{"formula": "KTlCr2F6", "sg": "Fm-3m", "case": "(001) biaxial strain, ε = +2%", "xc": "AM05", "largest local spin magnetic moment μ_spin [μ_B]": 3.707, "energy difference ΔE with respect to the unstrained lattice [meV per atom]": 4.359, "half-trace of the in-plane stress tensor (compression negative) [GPa]": 2.487}
{"formula": "Li5Cr4FeO10", "sg": "R-3m", "xc": "r2SCAN meta-GGA", "largest local spin magnetic moment μ_spin [μ_B]": 4.120}